HISS run on O vacancy near the interface of orthorhombic Hf0.5Zr0.5O2(100) on amorphous SiO2, 0.3 Å into the orthorhombic Hf0.5Zr0.5O2 from interface 1, at a site bonded to 1 Hf + 1 Si + 1 Zr (remark: one site in one model; shallow levels aren't counted) finished: stable charge state with the Fermi level at the VBM of orthorhombic Hf0.5Zr0.5O2 = 2 e, most stable charge state for EF at the conduction band minimum of orthorhombic Hf0.5Zr0.5O2 = -2 e